When DyRu4B4 (space group I4_1/acd, #142) is calculated with DFT (r2SCAN), the permittivity at 633 nm (ε1) is 6.1 and the permittivity at 633 nm (ε2) is 29.
We ran DFT (r2SCAN) on Zn$_{7}$Cu (space group P-6m2, No. 187) and found that its permittivity at 633 nm (ε1) is -4.9 and its permittivity at 633 nm (ε2) is 51.
We ran DFT (r2SCAN) on NiV$_{2}$ (space group Fmmm, No. 69) and found that its permittivity at 633 nm (ε1) is -6.8 and its permittivity at 633 nm (ε2) is 27.
We ran DFT (r2SCAN) on Ba2Rh4InSn3 (space group P-4m2) and found that its permittivity at 633 nm (ε1) is -2.1 and its permittivity at 633 nm (ε2) is 17.
When Au$_{6}$Zr$_{2}$Hf (space group C2/m, No. 12) is calculated with DFT (r2SCAN), the permittivity at 633 nm (ε1) is 6.3 and the permittivity at 633 nm (ε2) is 21.
We ran DFT (r2SCAN) on CuPd$_{4}$Sb$_{2}$ (space group P4/mmm, No. 123) and found that its permittivity at 633 nm (ε1) is -5.1 and its permittivity at 633 nm (ε2) is 6.4.
We ran DFT (r2SCAN) on AuAs$_{3}$ (space group Pmm2, No. 25) and found that its permittivity at 633 nm (ε1) is -6.1 and its permittivity at 633 nm (ε2) is 22.
We ran DFT (r2SCAN) on Ga$_{3}$CoBa (space group Pm-3m, No. 221) and found that its permittivity at 633 nm (ε1) is 12 and its permittivity at 633 nm (ε2) is 22.
We ran DFT (r2SCAN) on Cu2Sn (space group Fd-3m) and found that its permittivity at 633 nm (ε1) is -23 and its permittivity at 633 nm (ε2) is 31.
We ran DFT (r2SCAN) on In$_{3}$Zn$_{4}$Ba$_{2}$Ge (space group P-4m2, No. 115) and found that its permittivity at 633 nm (ε1) is -4.0 and its permittivity at 633 nm (ε2) is 17.
We ran DFT (r2SCAN) on Y2MnCo3 (space group P63/mmc) and found that its permittivity at 633 nm (ε1) is -4.0 and its permittivity at 633 nm (ε2) is 21.
When cubic Laves phase Ir$_{2}$Th is calculated with DFT (r2SCAN), the permittivity at 633 nm (ε1) is 11 and the permittivity at 633 nm (ε2) is 34.
When Sr2Zn3SnGe4 (space group P-4m2) is calculated with DFT (r2SCAN), the permittivity at 633 nm (ε1) is 3.6 and the permittivity at 633 nm (ε2) is 21.
When CuPt$_{4}$La$_{2}$P$_{3}$ (space group P-4m2, No. 115) is calculated with DFT (r2SCAN), the permittivity at 633 nm (ε1) is 7.3 and the permittivity at 633 nm (ε2) is 16.
We ran DFT (r2SCAN) on Hf6RhSe2 (space group P-62m) and found that its permittivity at 633 nm (ε1) is -4.1 and its permittivity at 633 nm (ε2) is 25.
When Ga$_{2}$In$_{2}$Au$_{7}$ (space group C2/m, No. 12) is calculated with DFT (r2SCAN), the permittivity at 633 nm (ε1) is -17 and the permittivity at 633 nm (ε2) is 20.